Crystal; Space group; System; Method; Acceptor transition level relative to the valence band maximum [eV]; Trap depth of the deepest defect level, relative to the nearest band edge [eV]
ordered ZnTe0.5Se0.5; No. 115; gold replacing zinc; r²SCAN+rVV10, against HSE06's band edges; 0.76; 0.76